Computed values

At the r2SCAN level, the Hf-Ta-Fe compound HfTaFe4 (space group F-43m) shows a net magnetic moment of 1.24 μB per atom. According to r2SCAN, Na3Sc2TiS6 (space group C2/m) has a net magnetic moment of 0.00 μB per atom. At the r2SCAN+U level, Ba3U2NpO9 (barium uranium neptunium oxide) (space group P-3m1) shows a net magnetic moment of 0.47 μB per atom. According to r2SCAN+rVV10, KCe2Se3 (potassium cerium selenide) (space group P6_3/mmc) has a net magnetic moment of 0.00 μB per atom. At the r2SCAN+U level, Pb2BiFeO6 (lead bismuth iron oxide) (space group C2/m) shows a net magnetic moment of 0.00 μB per atom. According to r2SCAN, the V-Fe-Ni compound V2Fe3Ni4 (space group C2/m) has a net magnetic moment of 0.74 μB per atom. At the r2SCAN level, Cu2PaF8 (copper protactinium fluoride) (space group I-42m) shows a net magnetic moment of 0.09 μB per atom. At the r2SCAN+U+rVV10 level, CuCdCl4·4H2O (space group P-1) shows a net magnetic moment of 0.06 μB per atom. At the r2SCAN level, NiAs-type CoS (space group P63/mmc) shows a net magnetic moment of 0.00 μB per atom. According to r2SCAN+U, CaCrO(AsO4) (space group P2_12_12_1) has a net magnetic moment of 0.00 μB per atom. According to r2SCAN, LaCr2B6 (lanthanum chromium boride) (space group Immm) has a net magnetic moment of 0.00 μB per atom. At the r2SCAN+rVV10 level, La3CoSb (lanthanum cobalt antimonide) (space group Pm-3m) shows a net magnetic moment of 0.00 μB per atom. At the r2SCAN+U+rVV10 level, CoC4O4·6H2O (space group P2_1/c) shows a net magnetic moment of 0.11 μB per atom. At the r2SCAN level, the V-Mo-Mn compound V4MoMn (space group P4/mmm) shows a net magnetic moment of 0.00 μB per atom. According to r2SCAN, CsCu3Zn2V2O10Cl (space group C2) has a net magnetic moment of 0.00 μB per atom. At the r2SCAN level, CaCoN (calcium cobalt nitride) (space group P4_2/mmc) shows a net magnetic moment of 0.00 μB per atom.